First-principles data

A Na-on-Si substitution (Na_Si) in zirconium silicate [I4_1/amd, No. 141] was studied in HSE06 (remark: the host's gap may be too narrow), where its donor level (0/+) above Ev equals 1.65 eV and its donor ionization energy (0/+) equals 4.81 eV.